Calculated properties

r2SCAN+rVV10 gives Ca₂O₃H₂ [P-3m1, #164] a volume of 11.7 A^3/atom.